{"formula": "monoclinic Pb2Zn2Se3Te", "sg": "Pm", "xc": "vdW-DF", "harmonic mean of the directional hole effective masses [m0]": 0.987}
{"formula": "monoclinic InGa3P4", "sg": "Cm", "case": "biaxially strained by +1.2% in the (100) plane", "xc": "PBE", "remark": "doubtful: the cell isn't fully relaxed", "harmonic mean of the directional hole effective masses [m0]": 0.160, "strain energy [meV/atom]": 3.227, "mean in-plane stress σ_∥ (positive = tensile) [GPa]": 1.865}
{"formula": "14H-silicon carbide", "sg": "P3m1", "case": "-0.8% axial strain in the [1-100] direction", "xc": "PBEsol", "harmonic mean of the directional hole effective masses [m0]": 0.751, "strain energy [meV/atom]": 0.975, "uniaxial stress (+ tensile, − compressive) [GPa]": -3.732, "lab value": "unstrained SiC (6H, P63mc): hole mass 1 m_e (single overall value)"}
{"formula": "Ba2TiPbO6", "sg": "Amm2", "case": "-3% uniaxial strain along [100]", "xc": "r2SCAN+rVV10", "remark": "doubtful", "harmonic mean of the directional hole effective masses [m0]": 0.817}